Calculated properties

crystal & symmetry & experiment & theory & result \\
\hline
rhombohedral CdSnO$_{3}$ (cadmium metastannate) & R32 & - & PBEsol & C$_{13}$ 101.9 GPa; C$_{33}$ 201.5 GPa; C$_{44}$ 48.77 GPa \\
rhombohedral BiMnO$_{3}$ (bismuth manganese trioxide) & R3c & BiMnO3 (monoclinic perovskite, C2): ordered moment = 3.2 μB (for Mn, 20 K, neutron powder diffraction) & PBEsol & C$_{13}$ 78.01 GPa; C$_{33}$ 156.7 GPa; C$_{44}$ 54.60 GPa; maximum local spin moment 3.239 Bohr magnetons \\
Y2ScAlO6 & P-6m2 & - & PBEsol & C$_{13}$ 126.5 GPa; C$_{33}$ 253.0 GPa; C$_{44}$ 99.92 GPa; ν$_{H}$ 0.305; longitudinal acoustic velocity (polycrystalline average) 7.726 km s⁻¹; aggregate shear-wave velocity V$_{S}$ 4.093 km s⁻¹ \\
Cd4HgS5 & R3m & - & PBEsol & C$_{13}$ 44.29 GPa; C$_{33}$ 95.38 GPa; C$_{44}$ 14.78 GPa; ν$_{H}$ 0.373; longitudinal acoustic velocity (polycrystalline average) 3.954 km s⁻¹; aggregate shear-wave velocity V$_{S}$ 1.782 km s⁻¹ \\